Calculated properties

- OH-terminated α-cristobalite SiO2(101) with 4.9 OH nm⁻² as single silanols, reaction O-H* + Al(OMe)3 → O-Al(OMe)2* + MeOH (first ligand exchange), simulation box cross-sectional area: 1.63 nm2: HSE06-D3(BJ)//r2SCAN+rVV10 (remark: not checked against measurements) adsorption energy prior to reaction (negative values indicate binding) -1.93 eV, E(separated products) − E(separated reactants) -1.60 eV, reaction energy from separated reactants to separated products at the most favorable site found -1.75 eV, ΔE (separated reactants → adsorbed products, before desorption) -2.67 eV, volatile by-product desorption energy 1.07 eV